DFT results

1. Ca3S2Se(11-20) (P-6m2), thickness t = 10.0 Å: PBEsol surface energy γ 0.85 J/m²
2. ZrTiN2(110) (P4/mmm), thickness t = 4.4 Å: LDA surface energy γ 1.69 J/m²
3. TiIrSi2 (Pmn21), (100) surface, 5.9 Å film: PET-OMat-S (machine-learned potential) surface energy γ 1.33 J/m²
4. W2Mo3(100) (C2/m), thickness t = 19.4 Å: EAM (force field) surface energy γ 2.54 J/m²
5. KSbO3 (R-3), (11-20) surface, 8.1 Å film: PBE (remark: doubtful: it includes the strain energy of another functional's geometry) surface energy γ 0.59 J/m²
6. orthorhombic Sr2Si (Pnma), (010) surface, 5.2 Å film: PET-MAD-S 1.6 (machine-learned potential) surface energy γ 0.48 J/m²
7. LiIr (P-6m2), (11-20) surface, 7.9 Å film: PBEsol surface energy γ 2.13 J/m²
8. rutile (TiO2), (001) surface, thickness t = 5.9 Å: vdW-DF (remark: doubtful: it includes the strain energy of another functional's geometry) surface energy γ 1.02 J/m² [measured: TiO2 (rutile, P42/mnm): mean surface energy 2.2 J/m² (surface enthalpy)]
9. Tl4V2O7(10-10) (P-3m1), thickness t = 15.8 Å: r²SCAN surface energy γ 0.27 J/m²
10. InI (Cmcm), (010) surface, 12.4 Å film: LDA (VWN) (remark: doubtful: it includes the strain energy of another functional's geometry) surface energy γ 0.16 J/m²
11. wurtzite GaAs(11-20), thickness t = 12.0 Å: bond-order (force field) surface energy γ 1.08 J/m² [measured: GaAs (F-43m): surface energy 0.76 J/m² ((110) face, fracture surface energy)]
12. tetrataenite (NiFe), (110) surface, thickness t = 5.2 Å: r²SCAN (remark: doubtful: it includes the strain energy of another functional's geometry) surface energy γ 2.55 J/m²
13. Al2B2As3Sb(010) (Cm), thickness t = 3.7 Å: PBEsol surface energy γ 0.59 J/m²
14. Cu3Pt (Pm-3m), (111) surface, 8.6 Å film: RPBE (remark: doubtful: it includes the strain energy of another functional's geometry) surface energy γ 1.16 J/m²
15. InGaAlAs3(010) (Imm2), thickness t = 6.2 Å: PBE (remark: doubtful: it includes the strain energy of another functional's geometry) surface energy γ 0.60 J/m²
16. VNbS4(100) (Cmmm), thickness t = 16.4 Å: PBEsol surface energy γ 0.47 J/m²